Calculated properties

At the rev-vdW-DF2//r2SCAN+rVV10 level, the reaction Sc(OCH3)3* → Sc vacancy + Sc(OCH3)3(g) at a top Sc atom (originally bonded to 5 F) on ScF3(100) at its fivefold site (1.62 nm² cell) (remark: not checked against measurements; a state may be metastable; the vacancy's form may be peculiar to r2SCAN+rVV10) shows an etch product desorption energy of 4.87 eV.
According to scalar-relativistic CCSD(T), the Mg–Rh pair (neutral atoms, isolated) (lowest potential curve found, separated-atom asymptote set to zero) (remark: not checked against measurements) has an interaction energy at a separation of 0.5 Å of 1042.4 eV, an interaction energy at a separation of 0.6 Å of 588.1 eV, an interaction energy at a separation of 0.7 Å of 355.2 eV, an interaction energy at a separation of 0.8 Å of 222.8 eV, an interaction energy at a separation of 0.9 Å of 142.0 eV and an interaction energy at a separation of 1 Å of 90.06 eV.
According to r²SCAN, the As vacancy in CuAu-I ordered In0.5Ga0.5As (space group P-4m2, No. 115) (In and Ga in alternate (001) planes (the real alloy is mostly random), charge +1, atom: In with 3 As at 2.68 to 2.75 Å and 1 In at 3.04 Å, 2.1 Å from the defect) (remark: the vacancy's electrons may be shared out unevenly) has an In Bader charge q (ground state) of 0.49 e and a change in In Bader charge relative to the perfect crystal of -0.22 e.
At the HSE06 ΔSCF on r2SCAN geometries level, an O atom (neighbours Ga at 1.81 Å (which has 3 O), Zn at 2.00 Å (4 O), In at 2.07 Å (6 O); 2.91 Å from the defect) at interstitial H (charge -1; as H on metal; nearest metals Ga at 1.6 Å, Zn at 3.0 Å, In at 3.0 Å, Zn at 3.1 Å and Ga at 3.2 Å) in non-crystalline InGaZnO4 formed by cooling at 270 kelvin per picosecond (remark: not checked against measurements; a learned potential made the glass; usually not the lowest form at this charge; includes a lasting rearrangement of the glass; without the cell's charged background, about 0.2 eV higher per unit of positive charge) shows a ΔBE(O 1s) relative to the O mean in the defect-free film of -0.18 eV.
At the harmonic transition-state theory on rev-vdW-DF2 level, the surface reaction Al(Me-amd)Cl(ads) → Al(Me-amd)(ads) + Cl(ads) on Al3Sc(111) with mixed Al/Sc termination (Me-amd: N,N'-dimethylacetamidinate) (remark: this method missed its lab check on barriers) shows a log10 of the forward rate constant in s⁻¹ at 200 °C of 9.1, a log10 of the forward rate constant in s⁻¹ at 300 °C of 9.6, a log10 of the forward rate constant in s⁻¹ at 400 °C of 9.9 and a log₁₀(k_−1/s⁻¹), reverse step, per site with θ = 1 for each reacting adsorbate, T = 300 °C of 13.1.
According to r2SCAN+rVV10, the reaction SiMe2(C2H4CF3)(NMe2) → C7H15F3NSi* + H* (by C-H scission; SiMe2(C2H4CF3)(NMe2) = (dimethylamino)dimethyl(3,3,3-trifluoropropyl)silane) on bare ruthenium(0001) (1.01 nm² of surface per supercell) (remark: this method missed its lab check on barriers; crowded by its periodic images) has a ΔE‡ (from the adsorbed state) of 0.31 eV and a transition-state energy referenced to the reactants at infinite separation of -1.33 eV.
At the HSE level, Cl on S's site in free-standing monolayer SnS (puckered) (remark: the defect holds the carrier little better than the perfect sheet does; an unsure charge correction; such values missed their lab check) shows a transition level ε(-/2-) measured from the VBM of 2.65 eV, a transition level ε(-/2-) measured down from the CBM of -0.42 eV and a (-1/-2) charge transition level relative to the vacuum level of -2.56 eV.
According to r2SCAN+rVV10, w-AlN:B with B at 25% of cation sites, filling adjacent (0001) cation layers successively (stress: 0, cell: Al36B12N48, polarization switching: homogeneous, path: via layered hexagonal) (remark: this method missed its lab check; real films switch at far lower fields) has a forward-switching intrinsic Ec, from the steepest gradient of the energy–polarization path of 57.4 MV/cm and a theoretical intrinsic coercivity from the steepest slope of the polarization-reversal path, backward of 57.3 MV/cm.
At the rev-vdW-DF2 level, the reaction MoO2I2* → MoO2I* + I* on Si-terminated hexagonal MoSi2(10-11) (remark: this method missed its lab check; it probably has a faster way to split) shows a barrier height from the adsorbed reactant to the transition state of 0.05 eV and an apparent activation barrier, referenced to the gas-phase reactant of -3.57 eV.
At the harmonic transition-state theory on RPBE//rev-vdW-DF2 level, the reaction MoO(HCl)(NH2)Cl* → MoO(NH2)Cl* + HCl* on Mo/N-terminated β-Mo2N(001) shows a log10 of the forward rate constant in s⁻¹ at 200 °C of 9.7, a log10 of the forward rate constant in s⁻¹ at 300 °C of 10.2, a log10 of the forward rate constant in s⁻¹ at 400 °C of 10.5 and a log₁₀(k_−1/s⁻¹), reverse step, per site with θ = 1 for each reacting adsorbate, T = 300 °C of 9.0.
According to RPBE//r2SCAN+rVV10, the reaction Cl(g) → Cl(surface) on bare Pt(110) following chlorine adsorption, 2.3 × 10¹⁴ cm⁻² Cl added (periodic surface cell, 0.87 nm² in area) (remark: r2SCAN+rVV10 missed its lab check; its electronic state is in doubt; r2SCAN+rVV10's magnetism here may be an artefact) has a mean energy change of the reaction on going from zero to this coverage of -2.88 eV.
According to optB88-vdW//rev-vdW-DF2, the reaction 2 Al(CH3)2Cl(g) + 1/2 [CoCl2]2(g) + H2(g) → Co(s) + 2 Al(CH3)Cl2(g) + 2 CH4(g) (remark: this method missed its lab check, putting depositions too far uphill) has an electronic contribution to the reaction energy of -3.96 eV, a free energy change of the reaction at 200 °C, 1 bar of each gas of -3.76 eV, a free energy change of the reaction at 300 °C, 1 bar of each gas of -3.75 eV and a free energy change of the reaction at 400 °C, 1 bar of each gas of -3.74 eV.